Compound  Space group  Theory  Volume [Å^3/atom]
MnRhSi  Pnma  r2SCAN meta-GGA  13.9
K2NaTiOF5  I4mm  r2SCAN meta-GGA  14.3
BaScPd2  Pmmn  r2SCAN+rVV10  26.0
Ti8SnSi7  P-1  r2SCAN meta-GGA  15.4
BaZnOSe  Cmcm  r2SCAN meta-GGA  20.9
Ba5(BO3)3(CN)  C222_1  r2SCAN meta-GGA  16.3
Sr3Nd4O9  Cc  r2SCAN+rVV10  15.3
Hf2NbTc3  P4/mmm  vdW-DF3-opt2  16.6